Computed values

| Formula | Case | Method | Remark | Result |
|---|---|---|---|---|
| bare C54-TiSi2(001) | reaction [C4H9S]* + Hf(NMe2)4 → NMe2* + [C4H9S]Hf(NMe2)3 (Hf(NMe2)4 = tetrakis(dimethylamido)hafnium) at a full inhibitor layer of butanethiol (bound by BuSH → C4H9S* + H*; 5.1 per nm²), less one molecule per cell,, 1.57 nm² cell, gas at 10 Pa | transition-state theory on rev-vdW-DF2//r²SCAN+rVV10 | not checked against measurements; from a constrained structure, not a true saddle; the slab has a lower form; the true top may be higher; with estimated vibrations | log10 of the site-normalized net reaction rate in s⁻¹ at 150 °C, with competing channels neglected -28.1; log10 of the site-normalized net reaction rate in s⁻¹ at 250 °C, with competing channels neglected -24.1; log10 of the site-normalized net reaction rate in s⁻¹ at 350 °C, with competing channels neglected -21.4 |
| clean (110) surface of tungsten | reaction [C6H5O3P]H* + MoCl5 → [C6H5O3P]MoCl4* + HCl at a full inhibitor layer of phenylphosphonic acid (bound by PhPO3H2 → PC6H6O3* + ½ H2; 2.0 per nm²), 1.48 nm² cell, gas at 10 Pa | transition-state theory on r²SCAN+rVV10 | not checked against measurements; the adsorbed precursor is ionized, so this holds only at about one per cell; with estimated vibrations | Arrhenius activation energy referenced to the adsorbed state at 400 °C 0.59 eV; log10 of the attempt frequency for reaction from the adsorbed state in s⁻¹ at 400 °C 11.4; log10 k_fwd (k_fwd in s⁻¹, adsorbed reactant) at 400 °C 6.9 |
| amorphous Si3N4 with 4.3×10¹⁴ cm⁻² NH2 and 4.3×10¹⁴ cm⁻² NH | reaction [C2H5S2]* + Ru(tmm)(CO)3 → [C2H5S2]Ru(tmm)(CO)2* + CO (Ru(tmm)(CO)3 = tricarbonyl(trimethylenemethane)ruthenium) at a full inhibitor layer of 1,2-ethanedithiol (bound by ethanedithiol + NH2* → C2H5S2* + NH3; 3.4 per nm²), less one molecule per cell,, 1.16 nm² cell, gas at 10 Pa | transition-state theory on r²SCAN+rVV10 | not checked against measurements; an unconfirmed saddle; its edge-sharing tetrahedra may be unusually reactive; one patch of a glass that a learned potential made; the reference layer relaxed to a lower form; the slab has a lower form; with estimated vibrations | log10 of the backward rate constant (s⁻¹) at 250 °C 4.6; log10 of the reactive sticking coefficient at 250 °C -16.1 |
| Si(100)-(2×1), with one H on each dimer atom, carrying the product of Si-H* + Ru(EtCp)(dmpd) → Si-Ru(EtCp)* + Hdmpd | reaction Ru(EtCp)* + H2 → RuH* + EtCpH, 1.18 nm² cell, gas at 10 Pa | transition-state theory on HSE06-D3(BJ)//r²SCAN+rVV10 | not checked against measurements; other bonds change too; the product can fall back, so it assumes a further step that takes 1 s; the reference surface relaxed to a lower form; the saddle may be that of another motion | log10 of the site-normalized net reaction rate in s⁻¹ at 150 °C, with competing channels neglected -5.1; log10 of the site-normalized net reaction rate in s⁻¹ at 250 °C, with competing channels neglected -4.1; log10 of the site-normalized net reaction rate in s⁻¹ at 350 °C, with competing channels neglected -2.4; log10 of the site-normalized net reaction rate in s⁻¹ at 450 °C, with competing channels neglected -0.5 |